| Formula | Case | Theory | Remark | Activation barrier relative to the start of the reaction pathway [eV] | Reverse barrier from the adsorbed products [eV] | Overall kinetic barrier for reaction and desorption (largest cumulative climb between any state and a later one) [eV] |
|---|---|---|---|---|---|---|
| amorphous SiO2 with 4.1×10¹⁴ OH/cm² | reaction O-H* + O-Cu(dmap)* → (O)2Cu* + Hdmap (later ligand exchange; following O-H* + Cu(dmap)2 → O-Cu(dmap)* + Hdmap; the grafted Cu is bonded to one O of the surface; dmap = 1-dimethylamino-2-propoxo), periodic surface cell, 1.45 nm² | r²SCAN+rVV10 | this method missed its lab check on barriers; may be largely strain; one patch of a glass that a learned potential made | 0.20 | 0.38 | 2.83 |